Stillinger-Weber (force field) run on ordered Cd0.5Zn0.5Se [P3m1], -3.6% biaxial strain parallel to (0001) finished: E(ε) − E(0) = 26.41 meV atom⁻¹, mean in-plane normal stress in the tension-positive convention = -4.619 GPa
MACE-MPA-0 (machine-learned potential) run on vanadium monoselenide (VSe) [Cmcm], under uniaxial strain of +3% in the [010] direction (remark: doubtful: it relaxed to a cell whose proportions differ from the given one's by over 8%) finished: E(ε) − E(0) = 0.946 meV atom⁻¹, σ (uniaxial, tension positive) = 0.635 GPa
r2SCAN run on sodium lanthanum titanate (NaLaTi2O6) [P4/mmm], under uniaxial strain of +1.6% in the [110] direction finished: E(ε) − E(0) = 2.282 meV atom⁻¹, σ (uniaxial, tension positive) = 4.224 GPa
SevenNet-0 (machine-learned potential) run on U-Fe-Ga compound UFeGa5 [P4/mmm], under uniaxial strain of +2% in the [110] direction finished: E(ε) − E(0) = 1.622 meV atom⁻¹, σ (uniaxial, tension positive) = 1.539 GPa
PET-OMat-S+D3(BJ) (machine-learned potential) run on 3R-gallium selenide, under uniaxial strain of +1.6% in the [1-100] direction finished: E(ε) − E(0) = 1.586 meV atom⁻¹, σ (uniaxial, tension positive) = 1.287 GPa
r2SCAN run on PtZn7 [Fm-3m], +1.5% biaxial strain in the (110) plane (remark: doubtful: the k-mesh, or the interpolation on it, may be too coarse) finished: E(ε) − E(0) = 3.334 meV atom⁻¹, mean in-plane normal stress in the tension-positive convention = 2.767 GPa
PET-OMAD-S (machine-learned potential) run on ordered HfTe0.25Se0.75 [C2], +0.8% biaxial strain parallel to (010) finished: E(ε) − E(0) = 1.787 meV atom⁻¹, mean in-plane normal stress in the tension-positive convention = 1.783 GPa
PET-OMat-S (machine-learned potential) run on NiFe2Se4 (nickel iron selenide) [C2/m], -2.25% (001) biaxial strain, out-of-plane dimension fixed finished: E(ε) − E(0) = 11.61 meV atom⁻¹, mean in-plane normal stress in the tension-positive convention = -5.074 GPa
GFN1-xTB (tight binding) run on Ti3TaC3 [Cmcm], +1.6% biaxial strain in the (010) plane, other dimensions held finished: E(ε) − E(0) = 9.232 meV atom⁻¹, mean in-plane normal stress in the tension-positive convention = 8.385 GPa
r²SCAN+D3(BJ) run on Sb2SSeTe [C2/m], -3% biaxial strain parallel to (100) finished: E(ε) − E(0) = 16.08 meV atom⁻¹, mean in-plane normal stress in the tension-positive convention = -3.139 GPa
HSE06 run on HgAsSb [P3m1], +2% biaxial strain in the (0001) plane, other dimensions held (remark: doubtful: a control may not isolate what it is meant to, or may not be quite as described) finished: E(ε) − E(0) = 3.075 meV atom⁻¹, mean in-plane normal stress in the tension-positive convention = 0.162 GPa
r2SCAN run on Cu3Pd3In2SnSb [Pm], +1% biaxial strain parallel to (001) (remark: doubtful) finished: E(ε) − E(0) = 1.764 meV atom⁻¹
MACE-MPA-0 (machine-learned potential) run on inverse Heusler Mn2CoGe [F-43m], +3.6% uniaxial strain along [110], other dimensions held finished: E(ε) − E(0) = 13.30 meV atom⁻¹, σ (uniaxial, tension positive) = 9.537 GPa
SevenNet-0 (machine-learned potential) run on SnO2 [Fd-3m], -3.6% uniaxial strain along [110] finished: E(ε) − E(0) = 7.751 meV atom⁻¹, σ (uniaxial, tension positive) = -4.533 GPa
r2SCAN run on CaZrSiGeO7 [P1], -1.6% biaxial strain parallel to (001) finished: E(ε) − E(0) = 4.992 meV atom⁻¹, mean in-plane normal stress in the tension-positive convention = -3.586 GPa
MACE-MPA-0 (machine-learned potential) run on Fe2PdNi5 [Pbam], -1% biaxial strain in the (001) plane finished: E(ε) − E(0) = 1.975 meV atom⁻¹, mean in-plane normal stress in the tension-positive convention = -2.745 GPa